| Crystal | Symmetry | Theory | Distance to the convex hull [meV atom⁻¹] | Theoretical density [g/cc] |
|---|---|---|---|---|
| KCo(HCO$_2$)$_3$ | No. 182 | r²SCAN+U | 120 | 2.13 |